First-principles data

With transition-state theory on optB88-vdW//r2SCAN+rVV10, we obtain for the reaction [C5HF6O2]* + Ru(tmm)(CO)3 → [C5HF6O2]Ru(tmm)(CO)2* + CO (Ru(tmm)(CO)3 = tricarbonyl(trimethylenemethane)ruthenium) at a full inhibitor layer of hexafluoroacetylacetone (enol) (bound by Hhfac → C5HO2F6* + ½ H2; 2.7 per nm²) on bare Cu(111) (1.48 nm² cell, gas at 10 Pa) (remark: not checked against measurements; the separated products may be too high; with estimated vibrations) a kB T² d ln k_des/dT for the gaseous product at 250 °C of 0.23 eV and a log10 of the rate coefficient for desorption of the gaseous product in s⁻¹ at 250 °C of 12.3.